Formula  Symmetry  Case  Functional  Remark  Result
CoNiSi2  Pmc21  +3% biaxial strain in the (010) plane  PET-OMAD-S (machine-learned potential)  -  strain energy E_s 18.20 meV/atom; mean in-plane normal stress in the tension-positive convention 8.051 GPa
CsK₃Hg₄Sb₄  P2/m  +1.5% strain applied along the [100] axis  PBE  doubtful  strain energy E_s 0.713 meV/atom
Ga₂AlAs₃  Imm2  -1.5% (001) biaxial strain  PBE  -  strain energy E_s 3.447 meV/atom; mean in-plane normal stress in the tension-positive convention -1.677 GPa
ordered Sn₀.₂₅Ge₀.₇₅  P3m1  +1% strain applied along the [0001] axis  MACE-MPA-0 (machine-learned potential)  -  strain energy E_s 0.804 meV/atom; uniaxial stress (tension positive) 0.974 GPa
L12 Pd₃Au  -  +2% (110) biaxial strain  PET-OMAD-S (machine-learned potential)  -  strain energy E_s 8.601 meV/atom; mean in-plane normal stress in the tension-positive convention 4.694 GPa
ordered Cd₀.₂₅Hg₀.₇₅Br₂  P-42m  -1% (001) biaxial strain  PBE+D3(BJ)  -  strain energy E_s 0.414 meV/atom; mean in-plane normal stress in the tension-positive convention -0.176 GPa
YLuO₃  P3m1  +2% (11-20) biaxial strain  PBE  -  strain energy E_s 6.031 meV/atom; mean in-plane normal stress in the tension-positive convention 3.809 GPa
CdMg3S3Te  P3m1  -1% biaxial strain in the (0001) plane  PET-MAD-S 1.6+D3(BJ) (machine-learned potential)  -  strain energy E_s 1.412 meV/atom; mean in-plane normal stress in the tension-positive convention -0.898 GPa
NaH₂AlCO₅  Imma  uniaxial [001] strain of +2%, laterally clamped  PBEsol  -  strain energy E_s 0.973 meV/atom; uniaxial stress (tension positive) 2.069 GPa
InGaZnO4  R3m  +1% biaxial strain in the (0001) plane  CHGNet 0.3.0 (machine-learned potential)  -  strain energy E_s 1.593 meV/atom; mean in-plane normal stress in the tension-positive convention 1.962 GPa
Hf3Al3C5  P63/mmc  +1% biaxial strain in the (0001) plane  PET-MAD-S 1.6 (machine-learned potential)  -  strain energy E_s 3.582 meV/atom; mean in-plane normal stress in the tension-positive convention 4.684 GPa
W₂IrPt  Pmm2  -2.25% (100) biaxial strain  PET-MAD-S 1.6 (machine-learned potential)  -  strain energy E_s 27.90 meV/atom; mean in-plane normal stress in the tension-positive convention -13.26 GPa
CoPtPdMn  Pmmm  -1.6% strain applied along the [010] axis  MACE-MPA-0 (machine-learned potential)  -  strain energy E_s 1.687 meV/atom; uniaxial stress (tension positive) -2.340 GPa
Ge2SiC  P-4m2  +1% biaxial strain in the (100) plane  PET-MAD-S 1.6 (machine-learned potential)  -  strain energy E_s 2.383 meV/atom; mean in-plane normal stress in the tension-positive convention 2.305 GPa
3C-SiC  F-43m  +3% biaxial strain in the (001) plane  non-SCC DFTB (tight binding)  -  strain energy E_s 23.42 meV/atom; mean in-plane normal stress in the tension-positive convention 10.94 GPa
Hf₂ZrTi₂N₅  Cm  -1.2% (010) biaxial strain  PBE  doubtful  strain energy E_s 6.344 meV/atom
SrZrO₃  Imma  [010]–[001] shear strain: +3.6%  PBEsol  -  strain energy E_s 4.287 meV/atom; σ_shear 2.790 GPa
sinoite (Si₂N₂O)  -  (010)-plane biaxial strain: -3%, cell clamped out of plane  PBEsol  -  strain energy E_s 22.06 meV/atom; mean in-plane normal stress in the tension-positive convention -9.893 GPa
ordered TiSi₀.₆₂₅Ge₀.₃₇₅  C2/m  -3% (100) biaxial strain  optB88-vdW  -  strain energy E_s 19.25 meV/atom; mean in-plane normal stress in the tension-positive convention -6.655 GPa
AlN  -  [0001]–[1-100] shear strain: +3.6%  RPBE+D4  -  strain energy E_s 4.648 meV/atom; σ_shear 4.018 GPa
RbAgAu₆S₄  Cm  +1% strain applied along the [010] axis  PET-OMat-S (machine-learned potential)  -  strain energy E_s 1.179 meV/atom; uniaxial stress (tension positive) 1.391 GPa
Bi₄Sb₂Te₉  C2/m  -3% strain applied along the [010] axis  PBE+D3(BJ)  -  strain energy E_s 4.812 meV/atom; uniaxial stress (tension positive) -1.585 GPa
Bi₃SbS₂Te₄  Cm  [100]–[010] shear strain: +1.12%  LDA  -  strain energy E_s 0.330 meV/atom; σ_shear 0.321 GPa
Cs2O  R-3m  -3% uniaxial strain along [1-100]  PBE  -  strain energy E_s 2.029 meV/atom; uniaxial stress (tension positive) -0.521 GPa
W₂Mo₂S₇Se  -  sheet, +0.5% in-plane biaxial strain  PET-OMat-S (machine-learned potential)  -  strain energy E_s 0.694 meV/atom; average in-plane stress (tensile positive) 0.748 N/m
Sr₆GaN₅  P6₃/mcm  (0001)-plane biaxial strain: +3%, cell clamped out of plane  SevenNet-l3i5+D3(BJ) (machine-learned potential)  -  strain energy E_s 16.40 meV/atom; mean in-plane normal stress in the tension-positive convention 4.035 GPa
phenacite-type Ge₃N₄  -  -2.25% strain applied along the [1-100] axis  PET-OMat-S+D3(BJ) (machine-learned potential)  -  strain energy E_s 4.065 meV/atom; uniaxial stress (tension positive) -4.535 GPa
SnSe  -  sheet, +1% in-plane biaxial strain  PBEsol  -  strain energy E_s 1.969 meV/atom; average in-plane stress (tensile positive) 0.699 N/m
inverse perovskite Ti₃AlN  -  -1.5% strain applied along the [110] axis  MACE-MPA-0+D3(BJ) (machine-learned potential)  -  strain energy E_s 2.608 meV/atom; uniaxial stress (tension positive) -4.180 GPa
TaNbSb2O10  Pm  +2.4% biaxial strain in the (001) plane, other dimensions held  PBEsol  -  strain energy E_s 18.65 meV/atom; mean in-plane normal stress in the tension-positive convention 9.675 GPa
Na3As-type Rb₃As  -  +2% (0001) biaxial strain  PBE  -  strain energy E_s 2.721 meV/atom; mean in-plane normal stress in the tension-positive convention 0.464 GPa
In2GaAlSbAs3  Cm  -4.5% uniaxial strain along [100], other dimensions held  PET-OMat-S (machine-learned potential)  -  strain energy E_s 18.83 meV/atom; uniaxial stress (tension positive) -4.868 GPa